| compound | symmetry | method | result |
|---|---|---|---|
| trigonal In2GaNSb2 | P3m1 | DFT (PBE) | elastic stiffness constant C33 94.95 GPa; elastic stiffness constant C44 19.91 GPa; VRH Poisson's ratio 0.317; v_L (polycrystal) 3.628 km/s; isotropic aggregate V_S 1.879 km/s; elastic Debye temperature θ_D 207.9 K |
| D022 niobium trialuminide | - | DFT (PBEsol) | elastic stiffness constant C33 284.8 GPa; elastic stiffness constant C44 110.2 GPa; VRH Poisson's ratio 0.176; v_L (polycrystal) 7.814 km/s; isotropic aggregate V_S 4.901 km/s; elastic Debye temperature θ_D 642.3 K |
| rhombohedral YAlN2 | R-3m | DFT (PBEsol) | elastic stiffness constant C33 433.9 GPa; elastic stiffness constant C44 123.4 GPa; VRH Poisson's ratio 0.266; v_L (polycrystal) 8.031 km/s; isotropic aggregate V_S 4.533 km/s; elastic Debye temperature θ_D 669.0 K |
| tetragonal Sn2CGe | P-4m2 | DFT-LDA | elastic stiffness constant C33 139.5 GPa; elastic stiffness constant C44 63.30 GPa; VRH Poisson's ratio 0.255; empirically predicted hardness H_V 7.553 GPa; v_L (polycrystal) 4.844 km/s; isotropic aggregate V_S 2.779 km/s |